Sn4As3 (R-3m, no. 166) was studied in r²SCAN+rVV10, where its equilibrium crystal shape (ECS) elongation equals 1, its degree of flatness of the equilibrium particle shape equals 1.12, its fraction of the Wulff shape covered by the predominant {hkl} family equals 26 %, its area-weighted mean surface energy from the Wulff construction equals 0.579 J m-2, its ΔE_f (5 nm particle) equals 0.026 eV/atom and its particle sphericity from the Wulff construction equals 0.95. Ta3Ga2N (P4132) was studied in r²SCAN, where its equilibrium crystal shape (ECS) elongation equals 1, its degree of flatness of the equilibrium particle shape equals 1, its fraction of the Wulff shape covered by the predominant {hkl} family equals 48 %, its area-weighted mean surface energy from the Wulff construction equals 1.962 J m-2, its ΔE_f (5 nm particle) equals -0.405 eV/atom and its particle sphericity from the Wulff construction equals 0.97. TiGa2 (I41/amd) was studied in r²SCAN, where its equilibrium crystal shape (ECS) elongation equals 1, its degree of flatness of the equilibrium particle shape equals 1.1, its area-weighted mean surface energy from the Wulff construction equals 1.31 J m-2 and its ΔE_f (5 nm particle) equals -0.316 eV/atom. Ba5Cr5O14 (P-3m1, no. 164) was studied in r²SCAN, where its equilibrium crystal shape (ECS) elongation equals 1.15, its degree of flatness of the equilibrium particle shape equals 1, its fraction of the Wulff shape covered by the predominant {hkl} family equals 31 %, its area-weighted mean surface energy from the Wulff construction equals 0.88 J m-2, its ΔE_f (5 nm particle) equals -2.615 eV/atom and its particle sphericity from the Wulff construction equals 0.953.